Calculated properties

According to TASK, tantalum replacing cobalt in intermetallic CoSn2 [I4/mcm, #140] (on 1 of 8 sublattice sites) has a DOS near EF (about ±0.4 eV) of 0.500 states/eV per atom.

According to MS1, Ca7Sn2GeN2 [Cmmm, #65] has a DOS near EF (about ±0.4 eV) of 0.172 states/eV per atom.

According to HSEsol+SOC, the (001) surface plane of platinum bismuth sulfide (PtBiS) [P2_13, #198] (9.4 Å slab) has a computed electronic band gap of 0.00 eV.

According to rVV10, palladium replacing zirconium in zirconium telluride (ZrTe5) [Cmcm, #63] (on 1 of 6 sublattice sites) has a substitution energy of 3.31 eV.